NaPb3SbS5 (P1, triclinic) was studied in r2SCAN+rVV10, where its cell volume per atom equals 25 A^3/atom.
Within r²SCAN, ilmenite-type zinc metagermanate (R-3, rhombohedral) (gap: HSE06, wavelength: 589, thickness: 500) is found to have a calculated Kane energy EP of the lowest direct interband transition of 0.00 eV.
Within r²SCAN, Li3BO3 (lithium orthoborate) (P6_3/m, hexagonal) is found to have an ε∞ of 2.21.
antifluorite Li2Se (Fm-3m) was studied in a calculation of effective masses (r2SCAN on HSE06's structure, without spin-orbit coupling), where its effective hole mass mh* along the direction of smallest mass equals 1.01 m_0, its highest hole effective mass in any crystal direction equals 1.01 m_0, its energy separation between the highest and second-highest valence bands at the VBM k-point equals 0.00 eV, its minimum energy separation to the next conduction band for states near the CBM equals 3.28 eV and its minimum energy spacing between the highest and second-highest valence bands near the band edge equals 0.00 eV.